Calculated properties

At the LAK level, Ga3PSb2 [P3m1, #156] (remark: doubtful: it includes the strain energy of another functional's geometry) shows a ΔH_f of -0.29 eV atom⁻¹.

At the PET-OMat-S (machine-learned potential) level, NiPt [P4/mmm, #123] (on the lattice of RuPt) (remark: without LO-TO splitting) shows an ω_max(Γ) of 174 cm-1.